Calculated properties

## ligand exchange between IrF$_6$ and SiH$_3$N(CH$_3$)$_2$ to give Ir(N(CH$_3$)$_2$)F$_5$ and SiH$_3$F in the gas phase
r²SCAN-D4//ωB97X-D3(BJ) results
remark: not checked against measurements; part of the path wasn't followed, so the barrier may be higher; strong spin-orbit coupling is left out
transition-state enthalpy at 298 K (relative to the separated reactants, doublet path): -6.0 kJ/mol

## monoclinic-phase (001) HfO$_2$ on top of a-SiO$_2$, Hf atom (bonded to 2 H at 1.92 to 2.00 Å and 6 O at 2.09 to 2.57 Å; bonded to the added H; 1.3 Å into the monoclinic HfO2 from the interface) at an O vacancy with added 2 H (charge -2; 1.2 Å into the monoclinic HfO2 from the interface) in a stack
r²SCAN ΔSCF on HSE06 geometries results
remark: atoms' shifts narrowly missed their lab check; one small model of the interface; the frozen core made Hf's shifts 21% too large in test molecules
shift in the hafnium 4f binding energy from its average in the interior of the monoclinic HfO$_2$ in the structure without the defect: -1.77 eV

## MoGe$_2$ (molybdenum digermanide) (space group Pnma, orthorhombic), r2SCAN structure, axes b < a < c
r²SCAN + SOC results
v$_F$ (Fermi-surface average): 3.31 ×10⁵ m/s

## WCl* → W* + Cl* on Si-terminated tetragonal WSi$_2$(112)
harmonic transition-state theory on r²SCAN+rVV10//rev-vdW-DF2 results
remark: the same calculation in rev-vdW-DF2 missed its lab check on barriers
log10 of the forward rate coefficient in s⁻¹ at 200 °C: -3.9
log10 of the forward rate coefficient in s⁻¹ at 300 °C: -1.0
log10 of the forward rate coefficient in s⁻¹ at 400 °C: 1.0
base-10 logarithm of the per-site reverse rate constant in s⁻¹ at 300 °C and unit coverages: 8.1

## bare NiAl(110), C atom (bonded to 3 H and N) of intact adsorbed MeNH2, coverage 1.08 per nm²
r²SCAN on r²SCAN+rVV10 geometries results
ground-state q$_{Bader}$(C): 0.28 e
QTAIM charge of C in the presence of the core hole, including the hole's charge: -0.83 e
increase in the adsorbate's Bader electron population with the core hole (an overestimate of the charge transfer): 0.37

## gas-phase reaction Si(CH3)3(N(CH3)2) + Si(OOH)(OSiH3)3 → Si(CH3)3(OOSi(OSiH3)3) + HN(CH3)2, second reactant: a molecular model of a hydroperoxide; surface modeled: silica
ωB97X-D3(BJ) results
distance between the Si and N atoms of the reacting bond in the first reactant: 1.74 Å
MBO(Si–N) for the reacting bond in the first reactant: 1.07
Hirshfeld atomic charge on silicon in reactant 1: 0.41 e
second reactant's reacting H–O bond length: 0.97 Å
Mayer's bond order for the reacting hydrogen-oxygen bond in the second-listed reactant: 0.96

## AuAl2 (space group Fm-3m), H trapped at a vacancy of Al, H next to 1 Au and 1 Al
r2SCAN meta-GGA results
lowest of the three local vibrational mode energies of H (host atoms fixed): 57 meV
second-lowest of the three local vibrational mode energies of H (host atoms fixed): 112 meV
highest of the three localised-mode energies of hydrogen (frozen host): 151 meV

## Al adsorbed on free-standing single-layer GaS
HSE06 hybrid DFT results
remark: such sites, shapes and spins missed their lab check
total spin magnetisation (q = -1): 0.0 μB
d$_{min}$(Al–S) in charge state -1: 2.48 Å
Al atom height h relative to the outer atomic plane of the sheet at charge -1: 1.98 Å
Q$_B$(Al) at q = -1: 0.85 e

## clean α-Al$_2$O$_3$(0001), C atom (bonded to 3 H and Ga; C-Ga 1.99 Å) of intact adsorbed GaMe3, coverage 0.73 per nm²
r²SCAN+rVV10 results
remark: at best metastable, as a reacted form is lower
shortest C–H bond length: 1.09 Å
longest C–H bond length: 1.11 Å
height above the topmost non-hydrogen atom of the adsorbate-free surface: 2.5 Å

## Si (elemental silicon) (space group Fd-3m, cubic), Si knock-on, bonded to 4 Si, 144-atom cell at 0 K, kicked along [1 0.31 -0.38], 56° from pointing at a bonded neighbour, on a line that passes 0.2 Å from the Si atom 4.5 Å ahead
r²SCAN molecular dynamics results
maximum displacement of the primary knock-on atom after a recoil of 17.2 eV: 4.70 Å

## h-boron nitride, interstitial tantalum
DD-RSH-CAM results
remark: a lower state may be missing; this method missed its lab check on levels
ZPL energy for hole capture by the 0 charge state: 3.78 eV
E$_{rel}$ (h⁺ capture at q = 0): 0.53 eV
mean phonon energy ħω for hole capture at q = 0: 115 meV
Huang–Rhys factor (lower bound) for hole capture in the 0 charge state: 4.6
classical barrier ΔE$_b$ for non-radiative hole capture in the 0 charge state: 5.01 eV
E$_{em}$ (radiative h⁺ capture, initial charge 0): 3.25 eV

## Si$_4$O$_5$N$_2$/Si(001) interface, Si dangling bond (backed by three Si, a model of the Pb1 centre) near the interface, 1.0 Å into the Si from interface 2, total charge 0, reaction: Si• + H2O → Si-OH + H
r²SCAN + transition-state theory with a kT/h prefactor results
remark: one path at one site in one model; the bonds that change differ from those named; the released atom ends up bonded, not free; not checked against measurements
log10 of the backward rate constant in s⁻¹, including ZPE correction, at 125 °C: 7.3
log10 of the backward rate constant in s⁻¹, including ZPE correction, at 400 °C: 9.9